Calculated properties

When an ordered monolayer of the carboxylic acid C12H24O2 (R-COOH → RCOO* + ½ H2, R = undecyl) on bare (111)-oriented nickel surface (molecules packed at 5.5 per nm², 2 to a cell) is calculated with optB88-vdW on rev-vdW-DF2 geometries (remark: not checked against measurements; uncertain by about 0.2 μB), the change in the ferromagnetic slab's spin moment on coating is 0.1 μB per molecule.
We ran optB88-vdW on rev-vdW-DF2 geometries on an ordered monolayer of the phosphonic acid C11H26NO3P (R-PO(OH)2 → RPO3H* + ½ H2, R = 11-aminoundecyl) on bare (0001)-oriented cobalt surface (molecules packed at 3.17 per nm², 1 to a cell) (remark: not checked against measurements; uncertain by about 0.2 μB) and found that its change in the ferromagnetic slab's spin moment on coating is 0.1 μB per molecule.